Calculated properties

HSE predicts that a neutral B monovacancy (site 3 of 5) in LiB₆C [#38] (64-atom cell, chemical potentials of the pure elements) (remark: doubtful: it includes the strain energy of another functional's geometry) has an E_f of 5.63 eV.
HSE predicts that Hf4AlC2Te [P-6m2] has a calculated Eg of 0.00 eV.
r²SCAN+D4 gives Al₅NAs₄ [#8] (remark: doubtful: it includes the strain energy of another functional's geometry) a ΔEf of -0.65 eV atom⁻¹.
optB88-vdW gives a Na-on-Li substitution in K₂Li₂RhO₄ [#12] (with 25% sodium) a calculated largest Eg near the Fermi energy of 0.920 eV and a calculated E_LUMO − E_HOMO of 0.000 eV.
HSE predicts that the (010) face of TaNiP [#62] (t_film = 5.3 Å) (remark: doubtful: it includes the strain energy of another functional's geometry) has a surface energy per unit area of 2.48 J/m².
r²SCAN gives Zr₃O [#167] a DOS within ~0.4 eV of EF of 0.524 states/eV per atom.
HSEsol predicts that the (001) face of ScCuSSe [#12] (t_film = 11.7 Å) has an electron affinity (EA) of 3.53 eV.
GGA-PBEsol gives RbTl₂Tb₃S₆ [#12] a highest spin moment of any atom of 5.857 μ_B.
GGA-PBEsol predicts that the (100) surface of RhPd3 [I4/mmm] (7.7 Å film) has a nearest-neighbor distance averaged over all atoms of 2.659 Å, a slab thickness between the outermost nuclei of 5.761 Å and a min. internuclear distance of 2.620 Å.
GGA-PBEsol predicts that the (110) face of Ba₂AuCu [#225] (t_film = 11.0 Å) has a surface energy per unit area of 0.50 J/m².
GGA-PBEsol predicts that a Zn-on-Pd substitution in SrPdAg₄ [#187] (sublattice concentration 1/6) (remark: doubtful) has a DOS within ~0.4 eV of EF of 0.349 states/eV per atom.
rVV10 predicts that the (101̄0) face of CaMg₆Y₂ [#191] (t_film = 15.6 Å) (remark: doubtful: it includes the strain energy of another functional's geometry) has a surface energy per unit area of 0.94 J/m².